Simulation summary

| formula | space group | method | ΔH_mix relative to Cd3Zn3Se5Te (Cm) and Cd3Mg3Se5Te (Cm) [meV/atom] |
|---|---|---|---|
| ZnMg2Cd3Se5Te | Cm | r2SCAN | 10.19 |